formula	symmetry	system	theory	remark	average DOS within approximately ±0.4 eV of the Fermi level [states/eV per atom]
Ga8Ge	C2/m	Sn substituting for Ga (next to 8 Ga and 1 Ge), 1 in 24	r²SCAN	doubtful: it relaxed to a cell whose proportions differ from the given one's by over 8%	0.376